crystal	space group	case	theory	remark	result
La2PdCu3 intermetallic	Pmma, no. 51	(210) slab	r2SCAN meta-GGA	-	surface energy 1.04 J m⁻²
MgNi2Sn	Fm-3m	(221) surface, no spin	r2SCAN meta-GGA	-	work function Φ 4.00 eV
YSc2Si4 (yttrium scandium silicide)	Cmcm, no. 63	-	r2SCAN meta-GGA	-	⟨γ⟩_Wulff 1.16 J m⁻²; Wulff area fraction of the main facet family 26 %; equilibrium morphology flatness 1.01; crystal elongation from the Wulff construction 1.04; Wulff crystal sphericity 0.94; formation energy of a 5 nm nanoparticle -0.527 eV/atom
Zr3Co8Cu	R-3m	-	r2SCAN meta-GGA	the magnetic order is undecided	magnetization M 0.00 μB/atom
Ca2HgZnS4 (calcium mercury zinc sulfide)	I-42m, no. 121	-	r2SCAN meta-GGA	-	r2SCAN high-frequency relative permittivity 4.94
HfZr4N (hafnium zirconium nitride)	C2/c, no. 15	(110) slab	r2SCAN meta-GGA	-	work function Φ 3.39 eV
Pd15TcSe32 (palladium technetium selenide)	P1, no. 1	spin polarization neglected	r2SCAN meta-GGA	-	mean atomic volume 20.9 A^3/atom
PuIn4 intermetallic	Imma, no. 74	-	r2SCAN meta-GGA	-	bulk elastic modulus 55 GPa
Li24RhNb7O32 (lithium rhodium niobium oxide)	Cm, no. 8	-	r2SCAN meta-GGA	the magnetic order is undecided	largest local moment 0.86 Bohr magnetons; saturation magnetisation μ_0M_s 0.04 T; energetic preference for ferromagnetism over the lowest-lying alternative ordering 0.0 meV per magnetic atom
SnTaO3 (tin tantalum oxide)	C2, no. 5	Al_i	a hydrogen-like model (on r2SCAN's band mass)	a hydrogen-like estimate	depth of the donor charge transition level from the CBM 0.00 eV; distance of the deepest charge transition level from the closer band edge 0.01 eV
Sr2(CN2)F2	P-3m1, no. 164	-	r2SCAN+rVV10	-	enthalpy of formation -2.41 eV/atom
Pt4Si (platinum silicide)	Cmmm, no. 65	-	r2SCAN meta-GGA	-	crystallographic density Dx 17.38 g cm⁻³; ΔE vs. competing phases 13 meV per atom; cohesion energy 5.95 eV/atom; Fermi-level density of states 0.45 per eV per atom